Calculated properties

a-InGaZnO4, Zn atom (bonded to 4 O; 2.51 Å from the defect) at interstitial H (charge -1; as a hydroxyl; nearest metals Zn at 2.4 Å, Zn at 2.5 Å, In at 2.6 Å, Zn at 3.0 Å and Ga at 3.4 Å)
functional: r2SCAN meta-GGA
remark: not checked against measurements; a learned potential made the glass; metals trap two of the electrons, and in HSE06 such forms are almost never as stable as charge +1; without the cell's charged background, about 0.2 eV higher per unit of positive charge; with the core hole its sign may differ
initial-state Zn 1s binding energy relative to the average for zinc in the defect-free film: 0.84 eV
initial-state Zn 1s core-level binding energy shift relative to the same atom in the defect-free structure: 0.29 eV

a-GaZnO (Ga:Zn = 1:5), Zn atom (bonded to 4 O; 3.52 Å from the defect) at interstitial H (charge +1; as a hydroxyl; nearest metals Ga at 2.3 Å, Zn at 2.6 Å, Ga at 2.7 Å, Zn at 2.9 Å and Zn at 3.1 Å)
functional: r2SCAN meta-GGA
remark: not checked against measurements; a learned potential made the glass; without the cell's charged background, about 0.2 eV higher per unit of positive charge; with the core hole its sign may differ
initial-state Zn 1s binding energy relative to the average for zinc in the defect-free film: -0.24 eV
initial-state Zn 1s core-level binding energy shift relative to the same atom in the defect-free structure: 0.05 eV